Simulation summary

Formula & System & Method & Remark & BDE at 0 K [eV] \\
\hline
reaction CHF2CF2(g) → C2F4(g) + H(g) & parent molecule: 1,1,2,2-tetrafluoroethyl radical & r2SCAN-D4//ωB97X-D3(BJ) & not checked against measurements & 2.23 \\